* silicon nitride wet-etch step in which H2O cleaves the Si-N bond of the model cluster Si(OH)₃-NH₂ in aqueous solution, 1 further explicit water, in pure water, associative path: PBE0-D3(BJ)/SMD//B3LYP-D4 (remark: this method missed its lab check) free energy of the pre-reaction complex with respect to the isolated reactants at 25 °C 6.7 kJ/mol, G_rel of the 1st TS (Si–O formation with 2-fold H transfer, 25 °C, separated reactants as reference) 59.2 kJ/mol, ΔG of the adduct intermediate with respect to the separate reactants at 25 °C -6.4 kJ/mol, ΔG(isolated reactants → transition state 2) for cleavage of the Si–N bond at 25 °C 3.9 kJ/mol, ΔG of the product complex vs. separated reactants (25 °C) -40.2 kJ/mol
* isolated neutral Ir–Pb atom pair, lowest-lying state found, unrestricted orbitals: scalar-relativistic Hartree-Fock (remark: unlike r2SCAN's) net number of unpaired spins at a separation of 0.45 Å 3, net number of unpaired spins at a separation of 1.1 Å 3, net number of unpaired spins at a separation of 1.2 Å 3, net number of unpaired spins at a separation of 1.3 Å 3